Rb2Ca2(SO4)3 langbeinite / DFT (r2SCAN) / S–O nearest-neighbor distance 1.47 Å / Ca–O nearest-neighbor distance 2.30 Å / Rb–O nearest-neighbor distance 3.04 Å
Fr2TlF3 (Cmcm) / r2SCAN shifted to the HSE06 gap / long-wavelength refractive index 1.75 / high-frequency relative permittivity 3.06 / n at 589 nm 1.79 / birefringence Δn at long wavelengths 0.040 / 589 nm birefringence 0.065 / reciprocal dispersive power 23
ScTiSbO6 (P-31c) / DFT (r2SCAN) / occupation n_3d per Sc atom 1.0 / occupied Sc 3d band centre relative to the VBM -2.69 eV / occupation n_3d per Ti atom 1.9 / occupied Ti 3d band centre relative to the VBM -3.03 eV / occupation n_5s per Sb atom 0.6 / occupied Sb 5s band centre relative to the VBM -7.57 eV
C13H16FN5O2S2 (P-1) / r2SCAN+rVV10 / energy above the hull (EAH) 274 meV per atom / cohesive energy Ec 4.63 eV per atom / mass per unit volume 1.59 g/cm^3
Y3CoAg2 (Cmmm) / DFT (r2SCAN) / orbital-resolved DOS at EF for Y 4d (eV⁻¹ per Y atom) 0.72 / orbital-resolved DOS at EF for Co 3d (eV⁻¹ per Co atom) 0.32 / orbital-resolved DOS at EF for Ag 4d (eV⁻¹ per Ag atom) 0.066
Ba3AuGa (Fmmm) / DFT (r2SCAN) / occupation n_4p per Ga atom 3.1 / occupied Ga 4p band centre relative to EF -1.10 eV
Ni6IrZn (P4/mmm) / DFT (r2SCAN) / formation energy from the elements -0.06 eV per atom
C3H9F6N3O2V2 (P222_1) / r2SCAN+U+rVV10 / occupation n_2p per N atom 3.6 / occupied N 2p band centre relative to the VBM -7.10 eV / occupation n_1s per H atom 0.5 / occupied H 1s band centre relative to the VBM -7.73 eV / occupation n_2p per F atom 5.6 / occupied F 2p band centre relative to the VBM -4.60 eV
C9H6BrNO (P21/c) / r2SCAN+rVV10 / electric field gradient Vzz at O 16.9 ×10²¹ V/m² / EFG asymmetry parameter η at the O site 0.29 / O quadrupolar coupling constant CQ (absolute value) 10.5 MHz / highest O NQR frequency 3.09 MHz / electric field gradient Vzz at N 12.0 ×10²¹ V/m² / EFG asymmetry parameter η at the N site 0.73
Ru2GaSb (Fm-3m) / DFT (r2SCAN) / compression modulus 209 GPa
LaAuGa (C2/m) / DFT (r2SCAN) / Fermi-level DOS including spin-orbit effects 0.55 per eV per atom
Ti4Co3Zn (Pmmm) / DFT (r2SCAN) / magnetic moment 0.34 Bohr magnetons per atom
SrLa4Al4TiO15 (Pmma) / r2SCAN shifted to the HSE06 gap / long-wavelength refractive index 2.06 / high-frequency relative permittivity 4.24 / n at 589 nm 2.10 / birefringence Δn at long wavelengths 0.009 / 589 nm birefringence 0.010 / reciprocal dispersive power 35
Ca3Au2Pb3 (P-62m) / DFT (r2SCAN) / volume-normalized absorption cross section of a small nanosphere in water (400–700 nm) 23 μm²/μm³ / volume-normalized absorption cross section of a small nanosphere in water (700–1350 nm) 2.7 μm²/μm³
LaRh3Pt2 (P6/mmm) / DFT (r2SCAN) / ε′(633 nm) -12 / imaginary permittivity ε″ at 633 nm 22
Co3Ir (Pmm2) / DFT (r2SCAN) / width of the photon-energy range with hyperbolic dispersion 0.00 eV / mean imaginary dielectric constant ε₂ due to interband transitions at wavelengths of 800 to 2500 nm 42